Simulation summary

Formula  Space group  System  Method  Remark  Result
BiLaO₃  R3c, No. 161  interstitial S atom  r²SCAN, against HSE06's band edges  -  donor transition level below the conduction band minimum 2.70 eV
pseudowollastonite-type SrGeO₃  C2/c, No. 15  interstitial Fe atom  r²SCAN, against HSE06's band edges  -  donor transition level below the conduction band minimum 0.78 eV; acceptor level above the VBM 4.50 eV; min(E_T − E_V, E_C − E_T) for the deepest defect level 1.92 eV
Mg4CdSe5  P3m1  As on Se's site  r²SCAN+rVV10, against HSE06's band edges  -  donor transition level below the conduction band minimum 2.24 eV; acceptor level above the VBM 1.03 eV; min(E_T − E_V, E_C − E_T) for the deepest defect level 1.03 eV; photon energy ħω_max at the maximum of the defect emission band 1.18 eV; classical capture barrier 0.86 eV
SnCdCu₂SeS₃  Cm, No. 8  interstitial Li atom  a hydrogen-like model (on r²SCAN's band mass)  a hydrogen-like estimate  donor transition level below the conduction band minimum 0.01 eV; min(E_T − E_V, E_C − E_T) for the deepest defect level 0.01 eV
Mg₃Te₂Se  Cc, No. 9  interstitial Na atom  a hydrogen-like model (on r²SCAN+rVV10's band mass)  a hydrogen-like estimate  donor transition level below the conduction band minimum 0.06 eV; min(E_T − E_V, E_C − E_T) for the deepest defect level 0.06 eV
Lu₂Ba₃O₆  I4/mmm, No. 139  interstitial Zn atom  r²SCAN, against HSE06's band edges  -  donor transition level below the conduction band minimum 0.51 eV; min(E_T − E_V, E_C − E_T) for the deepest defect level 0.51 eV
Ta₃Bi₇O₁₈  P1, No. 1  interstitial N atom  r²SCAN, against HSE06's band edges  -  donor transition level below the conduction band minimum 2.24 eV; acceptor level above the VBM 1.67 eV; min(E_T − E_V, E_C − E_T) for the deepest defect level 1.67 eV
TaBiO₄  Pnna, No. 52  Sb dopant on a Ta site  r²SCAN, against HSE06's band edges  -  donor transition level below the conduction band minimum 3.94 eV; acceptor level above the VBM 3.76 eV; min(E_T − E_V, E_C − E_T) for the deepest defect level 0.70 eV